First-principles data

crystal & system & functional & remark & core-level Zr 3d5/2 binding energy (from the vacuum level of the adsorbate-free surface, calibrated to one measured line) [eV] \\
\hline
hydroxylated monoclinic ZrO2(-111), with 4.5 bridging OH per nm² & surface Zr atom (bonded to 6 O, and to O of the adsorbate; 1.7 Å below the adsorbate-free surface's top heavy atom) beside intact adsorbed MeOH, coverage 0.75 per nm² & r2SCAN ΔSCF on r2SCAN+rVV10 geometries & its lab check passed, but had no case like this; its calibration, in a metal, may not carry over; a bond of the surface opens; less sure for a transition metal in a compound & 186.15 \\